Computed values

- rhombohedral Ni4Ge3P9 (space group R-3): r²SCAN volume 15.4 Å³ per atom
- tetragonal Cu2BeSiTe4 (space group I-42m): r²SCAN density 5.58 g/cm³, energy above competing phases 34 meV/atom, cohesive energy 3.35 eV/atom
- AcSBr (space group Pnma): r2SCAN+rVV10 density 6.58 g/cm³, energy above competing phases -29 meV/atom, cohesive energy 5.32 eV/atom
- monoclinic Sr6Hf4Ti5O24 (space group Cm): r²SCAN energy of formation -3.53 eV per atom